{"formula": "free-standing (201) slab of antipolar orthorhombic (Pbca) HfO₂ with 8 cation layers", "case": "indexed on a 10.0 × 5.2 × 5.0 Å cell, with 3 H2O taken up on each face per 74 Å² cell", "xc": "r²SCAN on r²SCAN+rVV10 geometries", "remark": "not checked against measurements", "energy relative to the bulk monoclinic (P21/c) phase and free H2O at 0 K [meV per cation]": 201.3, "energy of the crystal that it was cut from relative to the bulk monoclinic (P21/c) phase [meV per cation]": 44.1}